First-principles data

Compound & experimental value & Theory & Calculated energy gap [eV] \\
\hline
hexagonal germanium oxide & band gap = 6.6 eV (hexagonal, quartz type) & r2SCAN+rVV10 & 4.2 \\